[rev-vdW-DF2] Sn3Br4I2 (P-3m1): V/N = 36.4 Å³ per atom
[HSE] GaGe5Mn6Zr (P-6m2): magnetic moment = 1.74 μ_B/atom